Computed values

Compound, Space group, System, Functional, Result
monoclinic cadmium zinc aluminum oxide (CdZnAl4O8), #8, under +2.25% shear between [010] and [100], SevenNet-0 (machine-learned potential), energy relative to the unstrained structure 0.499 meV per atom; shear stress component 0.684 GPa
monoclinic gallium aluminum phosphide (GaAlP2), #8, ε_biax = +3% in the (010) plane, DFT-PBE, "energy relative to the unstrained structure 19.10 meV per atom; average in-plane normal stress (+ tensile, − compressive) 4.813 GPa"
Pb2TeS, P4/mmm, +5.4% shear strain between [110] and [001], DFT-PBE, energy relative to the unstrained structure 4.386 meV per atom; shear stress component 0.826 GPa
trigonal beryllium yttrium niobium silicide (Be2YNbSi2), #164, ε_biax = +2% in the (0001) plane, MACE-MPA-0 (machine-learned potential), "energy relative to the unstrained structure 9.888 meV per atom; average in-plane normal stress (+ tensile, − compressive) 5.100 GPa"
tetragonal strontium nickel tin hydride (SrNiSnH), #129, "ε_biax = +2.4% in the (100) plane, all other strains zero", PET-OMat-S (machine-learned potential), "energy relative to the unstrained structure 5.578 meV per atom; average in-plane normal stress (+ tensile, − compressive) 1.880 GPa"
InGaP2, P3m1, "-4.5% biaxial strain in the (0001) plane, other dimensions held", DFT-PBEsol, "energy relative to the unstrained structure 55.89 meV per atom; average in-plane normal stress (+ tensile, − compressive) -9.637 GPa"
kesterite-type copper zinc tin sulfide, -, "ε_biax = -2.4% in the (001) plane, all other strains zero", PET-OMat-S (machine-learned potential), "energy relative to the unstrained structure 11.35 meV per atom; average in-plane normal stress (+ tensile, − compressive) -3.954 GPa"
trigonal Mg2STe, #156, ε_biax = -1% in the (11-20) plane, DFT-PBE, "energy relative to the unstrained structure 1.106 meV per atom; average in-plane normal stress (+ tensile, − compressive) -0.585 GPa"
pre-perovskite PbTiO3, I4/m, +2.25% biaxial strain in the (001) plane, DFT-PBE, "energy relative to the unstrained structure 3.571 meV per atom; average in-plane normal stress (+ tensile, − compressive) 1.583 GPa"
alpha-GeTe, R3m, "+1.6% biaxial strain in the (11-20) plane, other dimensions held", DFT-r2SCAN, "energy relative to the unstrained structure 3.030 meV per atom; average in-plane normal stress (+ tensile, − compressive) 1.206 GPa"
rhombohedral cadmium manganese zinc telluride (CdMn2ZnTe4), #160, "ε_[11-20] = +1.6%, uniaxial", SevenNet-l3i5 (machine-learned potential), "energy relative to the unstrained structure 0.819 meV per atom; σ (uniaxial, tension positive) 0.511 GPa"
hcp metallic lithium, #194, "ε_[11-20] = -2%, uniaxial", MEAM (force field), "energy relative to the unstrained structure 0.402 meV per atom; σ (uniaxial, tension positive) -0.317 GPa"